Compound; Symmetry; System; Theory; Remark; Result
SiH2Cl2 adsorbed on 4H-SiC(0001), with one H on each top Si atom; -; coverage 1.02 per nm², intact; HSE06-D3//r2SCAN+rVV10; not checked against measurements; E_ads (negative for stable adsorption) -0.37 eV
the gas-phase dissociation ZrCpBr3⁺ → ZrCpBr2⁺ + Br; -; -; ωB97M-V//ωB97X-D3(BJ); not checked against measurements; E_diss at 0 K 1.58 eV
Si in place of one Co atom 0.9 Å below the Co/Si-terminated CoSi(100) surface; -; Si relaxes off the site; BEEF-vdW on rescaled rev-vdW-DF2 geometries; the same calculation in rev-vdW-DF2 missed its lab check on pure metals; segregation energy relative to the equivalent site 4.3 Å below the surface (negative if this site is favored) -1.45 eV
Ru(0001) with 1.0 O per nm² on its terrace; -; etch step *RuO + *O → RuO2(g) (the Ru is an adatom, and takes O from the terrace), 1.01 nm² cell; rev-vdW-DF2//r2SCAN+rVV10; "not checked against measurements; a structure isn't fully relaxed; its electronic state is in doubt; the open-shell product is less sure"; "net reaction energy after product desorption 5.18 eV; E_des(product) 4.78 eV; desorption energy of the gas-phase product from its most stable adsorbed configuration found 4.97 eV"
cubic Y2O3; Ia-3; native O interstitial, charge -1, spin 1/2, about C1 symmetry, nucleus: Y with 6 O at 2.24 to 2.32 Å, 3.96 Å from the atom with the most spin; HSE06; "this charge is never the stable one; the isotropic part lacks core polarization"; "smallest-magnitude principal component of A(⁸⁹Y) -0.15 MHz; intermediate-magnitude principal value of the ⁸⁹Y hyperfine tensor -0.20 MHz; largest-magnitude principal component of A(⁸⁹Y) -2.28 MHz"
the aqueous cleavage of the Ge-H bond of Ge(GeH3)2F-H (a cluster model of germanium) by F⁻; -; 3 further explicit waters, etchant at 1 mol/L, associative path; ωB97M-V/C-PCM//B3LYP-D4; "this method missed its lab check; the change with temperature is unreliable; ωB97M-V's barriers for Ge and SiGe are far above those from measured etch rates"; log₁₀(k_TST/s⁻¹) per bond (80 °C, [etchant] = 1 M) -11.9
O/diamond(100), coverage 4.0 O nm⁻², adsorbed on the clean 2×1 reconstruction with symmetric dimers; -; removal of one surface atom as CO2(g), lateral cell area of 1.01 nm²; rev-vdW-DF2//r2SCAN+rVV10; "not checked against measurements; a rebuilt layer, which a real surface needn't reach; an upper bound; its electronic state is in doubt; r2SCAN+rVV10's magnetism here may be an artefact"; E_rem, lowest value among the sites found, any ligands sourced from the surface 1.44 eV
gas-phase ligand-exchange TS for AlF3 + Zn(C2H5)2 → Al(C2H5)F2 + Zn(C2H5)F; -; on the singlet potential energy surface; ωB97X-D3(BJ); -; "unsigned imaginary frequency νi 69 cm-1; bond length d_F–Zn of the additional bond between the two reacting species 2.19 Å; order of the additional fluorine-zinc bond between the two reacting species from Mayer analysis 0.23; total Hirshfeld charge of the reactant 1 fragment -0.28 e"
YF3(010) facet; -; ligand transfer F* + SiCl4 → Cl* + SiFCl3, which hands Cl to a top Y atom (originally bonded to 8 F), lateral cell area of 1.66 nm²; RPBE//r2SCAN+rVV10; not checked against measurements; "pre-reaction adsorption energy, negative for a bound state 0.39 eV; E_rxn, isolated reactants to isolated products -0.16 eV; reaction energy before product desorption, relative to the separated reactants 0.33 eV; E_des(product) -0.48 eV"
elementary step *SiCl3OC(CH3)(CHC(CH3)(O)) → *SiCl2OC(CH3)(CHC(CH3)(O)) + *Cl on the Si termination of PtSi(011) (cell axes b < a < c); -; -; harmonic transition-state theory on rev-vdW-DF2; this method missed its lab check on barriers; "base-10 logarithm of the per-site reverse rate constant in s⁻¹ at 300 °C and unit coverages -6.2; log10 of the fraction of gas-phase collisions with the surface that lead to reaction at 300 °C 0.0"
the gas-phase dissociative ionization e⁻ + BH(OMe) → BH + OCH3⁺ (rearranged) + 2 e⁻; -; -; CCSD(T)//ωB97X-D3(BJ); not checked against measurements; thermodynamic threshold (T = 0 K) 12.13 eV
bare anatase TiO2(101); -; ordered monolayer of the thiol C10H5F17S (R-SH → RS* + H*, R = 1H,1H,2H,2H-perfluorodecyl, H* on a surface anion), 2.07 molecules per nm², 2 per cell; r2SCAN+rVV10 on rev-vdW-DF2 geometries; "not checked against measurements; protons moved, so the layer isn't quite the equation's product"; SAM formation energy per molecule vs the unfunctionalized surface and gas-phase precursor (negative if exothermic) -1.69 eV
gaseous NbF4; -; -; PBE0-D3(BJ); -; "dipole moment 0.00 D; HOMO level -6.53 eV; computed frontier orbital energy gap 3.97 eV; E_ZPVE 21.6 kJ/mol; molar entropy under standard conditions of pressure, 298 K 336 J/(mol K); harmonic frequency of the strongest IR band 711 cm-1"
NiSi; Pnma; hydrogen trapped by the silicon vacancy, hydrogen with 3 Ni in its first coordination shell; r2SCAN; not checked against measurements; "Eb of interstitial H to the vacancy (no ZPE, Eb > 0 for attraction) 1.28 eV; ZPE-corrected binding energy of interstitial hydrogen to the vacancy (positive for attraction) 1.28 eV"
polar o-phase (Pca21) ZrO2 (011) film with 8 layers of metal ions and vacuum on both sides; -; c as the polar axis, uptake of 1 HF per surface in a 38 Å² cell; r2SCAN+rVV10; "not checked against measurements; includes the effect of the field from its faces' net charge; it may have no barrier to the lower form; rough, as the bare film leaves this phase; only metastable"; ΔE_ads per HF vs. the bare slab (exothermic if negative) -1.686 eV
the aqueous reaction S(O)2(OH)(OOH) + Si(OH)2(GeH3)2 → H2SO4 + Si(OH)2(GeH3)(OGeH3); -; undissociated molecules at 1 mol/L in pure water, no explicit solvent; r2SCAN-D4/SMD//B3LYP-D4; checked against only a few measurements; ΔG at 25 °C -476.5 kJ/mol
2-atom Ta cluster on single-layer hexagonal BN; -; minimum-energy configuration found, non-reacted with the surface; r2SCAN+rVV10; this method missed its lab check; "−E_form per atom of the adsorbed cluster, relative to isolated adatoms (positive = stable) 2.09 eV; E_(N−1) + E1 − EN (adsorbed clusters and isolated adatom) 4.19 eV; E/atom above the bulk metal 5.41 eV; average energy per atom needed to remove all atoms of the cluster from the surface to vacuum as free atoms 2.90 eV"
an isolated pair of neutral C and Re atoms; -; lowest electronic state found, head-on collision, by centre-of-mass energy; scalar-relativistic CCSD(T); "not checked against measurements; lacks spin-orbit coupling, which matters here"; "closest-approach distance at 1 eV 1.322 Å; closest-approach distance at 3 eV 1.283 Å; closest-approach distance at 10 eV 1.188 Å; closest-approach distance at 30 eV 1.043 Å; closest-approach distance at 100 eV 0.840 Å"
zinc-blende Si0.5Ge0.5; -; substitutional Ta on the Si site, chemically ordered alloy, total spin moment of 0 μ_B in the +1 charge state and 1 μ_B in the 0 charge state, with the +1 state in a metastable geometry; HSE06; such barriers missed their lab check, and real ones can be far lower; "classical barrier for hole capture at charge state 0 (configuration-coordinate diagram) 0.03 eV; nonradiative hole capture barrier in the Marcus approximation, charge state 0 before capture 0.03 eV"
o-HfO2; Pca2_1; vacancy-F pair (V(O)–F(O)), most favourable atomic arrangement for each defect charge; HSE06; not checked against measurements; relaxation volume in charge state 0 -0.7 Å3
gas-phase reaction ZrCl4(py) → ZrCl4 + pyridine; -; py: pyridine; r2SCAN-D4//PBE0-D3(BJ); not checked against measurements; bond dissociation enthalpy, ΔH_298 89.2 kJ/mol
an isolated pair of neutral Ar and In atoms; -; lowest electronic state found, classical scattering by the repulsive part of the potential, by centre-of-mass energy; scalar-relativistic Hartree-Fock; not checked against measurements; "MTCS at 100 eV 4.51 Å²; MTCS at 300 eV 2.61 Å²; MTCS at 1000 eV 1.37 Å²; MTCS at 3000 eV 0.668 Å²"
zinc-blende InP; F-43m; substitutional S on the P site, 1E20 defects/cc, defect charge +1, free-carrier scattering off; HSE06 (partly with r2SCAN force constants) + T-matrix and Boltzmann transport; the same calculation in r2SCAN missed its lab check on dopants that give free carriers; "average defect scattering rate of 0.5 THz phonons from mass contrast alone 4e-06 ns⁻¹; average defect scattering rate of 1 THz phonons from mass contrast alone 7.9e-05 ns⁻¹; average defect scattering rate of 1.5 THz phonons from mass contrast alone 0.00064 ns⁻¹; average defect scattering rate of 2 THz phonons from mass contrast alone 0.0035 ns⁻¹; average defect scattering rate of 3 THz phonons from mass contrast alone 0.0024 ns⁻¹"
LaNi2Si; R-3m; -; PBEsol + Boltzmann transport; the same calculation in r2SCAN missed its lab check; "a-axis electron mean free path at 295 K, ρλ/ρph 6.07 nm; electron mean free path λ along c at 295 K, from the ρλ product and the phonon-limited resistivity 4.73 nm; current-weighted average electronic mean free path in the a direction at 295 K 6.88 nm; current-weighted electron mean free path along the c axis at 295 K 5.47 nm"
isolated neutral O–Ni atom pair; -; lowest-lying state found, central collision (b = 0), energy in the centre-of-mass frame; scalar-relativistic MP2; not checked against measurements; "closest-approach distance at 1 eV 1.247 Å; closest-approach distance at 3 eV 1.200 Å; closest-approach distance at 10 eV 1.102 Å; closest-approach distance at 30 eV 0.946 Å; closest-approach distance at 100 eV 0.734 Å; closest-approach distance at 300 eV 0.552 Å"
SrNi2Sb2; I4/mmm; r2SCAN structure; LAK; -; ⟨vF⟩ 6.45 ×10⁵ m/s
SrTiO3 (perovskite, 8 f.u. cell, 2 Zr in place of Ti); -; one quasi-random cell, stress-free, space group Cc, pseudocubic axes a ≤ b ≤ c, single domain at 0 K and fixed strain; r2SCAN+rVV10 with PBEsol's Born charges and ε∞; "this method missed its lab check; seems to include a switch that may be irreversible; the cell is polar, so this may be a frozen ferroelectric's response; omits the quantum motion that keeps real SrTiO3 non-polar"; "effective k value along b over ±1 MV/cm 166; change in b-axis polarization from 0 to 1 MV/cm, for the stiffer sign of the field 8.53 μC/cm²; charged energy density for a b-axis field of 1 MV/cm with the dielectrically stiffer polarity 3.56 J/cm³; b-axis polarisation at 1 MV/cm relative to zero field (softer sense) 20.63 μC/cm²; charged energy density for a b-axis field of 1 MV/cm with the dielectrically softer polarity 3.57 J/cm³"
NiAl; Pm-3m; in uniaxial strain normal to (111), lateral lattice held; r2SCAN; past the first instability in r2SCAN; "true stress σ at a tensile strain of 15% 27.3 GPa; true stress σ at a tensile strain of 18% 28.7 GPa; true stress σ at a tensile strain of 21% 29.4 GPa; true stress σ at a tensile strain of 24% 29.7 GPa; true stress σ at a tensile strain of 27% 29.8 GPa; true stress σ at a tensile strain of 30% 29.7 GPa"
bare W(110); -; "reaction Ru(EtCp)2 → C14H17Ru* + H* (by C-H scission; Ru(EtCp)2 = bis(ethylcyclopentadienyl)ruthenium) at a full inhibitor layer of acetylacetone (enol) (bound by Hacac → C5H7O2* + ½ H2; 2.7 per nm²), 1.48 nm² cell, gas at 10 Pa"; transition-state theory on rev-vdW-DF2//r2SCAN+rVV10; "not checked against measurements; an unconfirmed saddle; assumes that the H is carried off; with estimated vibrations"; "log10 of the site-normalised net rate (s⁻¹) at 150 °C, parallel reactions not considered -14.7; log10 of the site-normalised net rate (s⁻¹) at 250 °C, parallel reactions not considered -12.2; log10 of the site-normalised net rate (s⁻¹) at 350 °C, parallel reactions not considered -10.5"
the reaction CH3NH* → CH2NH* + H* on Si-terminated NbSi2(10-12); -; -; rev-vdW-DF2; not checked against measurements; reaction energy with each species adsorbed separately 0.46 eV
unmodified α-Fe2O3(01-12) surface; -; reaction Fe* + TiCl4(g) → [1 Ti in Fe's place, with 1 Cl adsorbed]* + FeCl3(g) at a top Fe atom (originally bonded to 5 O), lateral cell area of 1.35 nm²; ωB97M-V//r2SCAN+rVV10; not checked against measurements; reaction energy ΔE of the surface conversion -1.12 eV
gaseous AlCl(OEt); -; name: chloro(ethoxo)aluminium; ωB97M-V//ωB97X-D3(BJ); -; "energy of the optimised cation relative to the vertically ionised molecule -1.34 eV; energy change of the anion on relaxation from the neutral geometry -0.52 eV"